Computed values

inward diffusion of H at the Al-terminated γ-TiAl(110) surface (indices of the four-atom cell, the most weakly bound atom of an adsorbed layer of 10.2 H atoms/nm² (7 per cell), with the others left on the surface, from its most stable site up to 2.15 Å deep to that 2.15 to 5 Å deep) was studied in BEEF-vdW on rescaled rev-vdW-DF2 geometries (remark: not checked against measurements), where its effective barrier for the overall process, ZPE not included equals 0.44 eV.

The reaction N-H* + TiI4 → N-TiI3* + HI (first ligand exchange) on NH-terminated TiN(111) with NH at every N site of the next layer (in-plane supercell area 0.93 nm²) was studied in RPBE//r2SCAN+rVV10 (remark: r2SCAN+rVV10 missed its lab check on barriers; a higher saddle may lie on the way; crowded by its periodic images; no saddle was found; the path ends above the lowest product, and the step's own rise may be far lower), where its energetic span of the reaction path, desorption included (largest rise from any state to a later one) equals 0.88 eV.

Within rev-vdW-DF2, O diffusion toward the bulk at the Ru(10-11) surface (θ_O = 4.5 nm⁻² (3 atoms/cell), least-bound atom, IS: lowest subsurface minimum at depth ≤ 2.15 Å, FS: lowest minimum at depth 2.15–4.3 Å, rest of the adlayer still adsorbed) (remark: not checked against measurements) is found to have an effective barrier for the overall process, ZPE not included of 2.63 eV, a ΔE_ZPE (transition state minus initial state) of -0.03 eV and a ν_0(300 °C) of 8.2e+12 s⁻¹.

Within rev-vdW-DF2, outward diffusion of S at the Nb(110) surface (1.6 S atoms/nm², from its most stable site 2.15 to 4.3 Å deep to that up to 2.15 Å deep) (remark: not checked against measurements) is found to have an effective barrier for the overall process, ZPE not included of 1.66 eV, a ΔE_ZPE (transition state minus initial state) of -0.02 eV and a ν_0(300 °C) of 7.3e+12 s⁻¹.

The ligand transfer F* + SiCl3(CH3) → Cl* + SiFCl2(CH3), which hands Cl to a top Al atom (originally bonded to 2 O and 2 F) on amorphous Al2O3 with 7.2 F per nm² (1.11 nm² cell) was studied in r2SCAN+rVV10 (remark: this method missed its lab check on barriers; a more strongly bound state lies off this path; one patch of a glass that a learned potential made; the barrier may be largely the molecule's release from another site; the surface is metastable, as it has a lower form), where its effective barrier including desorption, defined as the largest rise from any state to a later state equals 0.68 eV.

The etch step *ReCl2 + *Cl → ReCl3(g) (the Re is an adatom, and takes Cl from the terrace) on Re(0001) with 3.8 Cl/nm² on the terrace (1.05 nm² slab cell) was studied in rev-vdW-DF2//r2SCAN+rVV10 (remark: not checked against measurements; a lower path may exist; the open-shell product is less sure; the products lie above the transition state; the saddle covers only part of the step; the saddle may be that of another motion), where its effective barrier including desorption, defined as the largest rise from any state to a later state equals 6.26 eV.

The reaction O-H* + TiCl4 → O-TiCl3* + HCl (first ligand exchange) on hydroxylated rutile-phase SnO2(110) bearing 4.7 terminal and 4.7 bridging OH groups per nm² (in-plane supercell area 1.29 nm²) was studied in HSE06-D3(BJ)//r2SCAN+rVV10 (remark: r2SCAN+rVV10 missed its lab check on barriers; includes a rearrangement after desorption; sensitive to the slab's thickness; the saddle may be that of another motion), where its energetic span of the reaction path, desorption included (largest rise from any state to a later one) equals 1.01 eV.

Within r2SCAN+rVV10, the ligand transfer F* + AlCl(CH3)2 → Cl* + AlF(CH3)2, which hands Cl to a top In atom (originally bonded to 3 O and 3 F) on fluorinated bixbyite In2O3(111), with 3.4 F per nm² (1.78 nm² cell) (remark: this method missed its lab check on barriers; a higher saddle may lie on the way; a lower path may exist; a more strongly bound state lies off this path; the reagent may bind far more strongly at the surface's O; the saddle may be that of another motion) is found to have an effective barrier including desorption, defined as the largest rise from any state to a later state of 2.28 eV.